Computed values

Within harmonic transition-state theory on RPBE//rev-vdW-DF2, CH3CH(CH3)OH(ads) → CH3C(CH3)OH(ads) + H(ads) on Ir(111) at a F precoverage of 11.6 nm⁻² (1.03 nm² surface supercell) (remark: the barrier may be too low, as DFT didn't follow the whole path; any barrier to entering the layer is left out; may be too fast, as any rise to the separated fragments isn't counted) is found to have a log10 of the reaction probability per collision from the gas (300 °C, if the layer doesn't block it) of -2.4.